First-principles data

Formula & Case & Functional & Remark & Result \\
\hline
the reaction MoO2(CH3)Cl* → MoO2Cl* + CH3* on Mo(111) & - & harmonic transition-state theory on RPBE//rev-vdW-DF2 & - & decadic logarithm of the forward rate coefficient in s⁻¹ at 200 °C 12.7; decadic logarithm of the forward rate coefficient in s⁻¹ at 300 °C 12.7; decadic logarithm of the forward rate coefficient in s⁻¹ at 400 °C 12.7; log10 of the reverse rate constant in s⁻¹ at 300 °C, per site at unit coverages 8.9 \\
Si(100)-(2×1), with one H on each dimer atom & band of the Si-H stretch of SiH bonded to three Si (one mode per cell) at the reacting site after the step Si-H* + HfCp(NMe2)3 → Si-Hf(C5H5)(NMe2)2* + HNMe2, 1.2 nm² cell & PBEsol & the product may have lower forms & average length of the stretching bonds 1.510 angstrom \\
amorphous SiO$_2$ with an OH coverage of 4.1 nm⁻² & etch step (*O)2SiF2 + HCl(g) + H2O(g) → (*O)SiClF2 + *OH + H2O(g) (HCl breaking the Si-O back bond, with H2O as the proton's relay; once the site has reacted with 1 HF), 1.45 nm² cell, Si site starting with 1.57 and 1.58 Å bonds to F and 1.59 and 1.61 Å bonds to O & rev-vdW-DF2//r²SCAN+rVV10 & not checked against measurements; one patch of a glass that a learned potential made; one site of one small amorphous model; the surface is metastable, as it has a lower form & total co-adsorption energy of the two molecules in the initial state, negative for binding -1.17 eV; reaction energy ΔE = E(separated products) − E(separated reactants) -0.03 eV; best-site net reaction energy including product desorption, relative to the separated reactants -0.11 eV; energy of reaction from the isolated reactants to the adsorbed products, without desorption -0.48 eV; desorption energy of the product molecule 0.44 eV \\
NH$_2$⁻ formation via Sb atom loss upon electron attachment to gas-phase Sb(NH$_2$) & - & r²SCAN-D4//ωB97X-D3(BJ) & not checked against measurements; a ground state's spin is unsure & thermochemical reaction threshold ΔE(0 K) 1.77 eV \\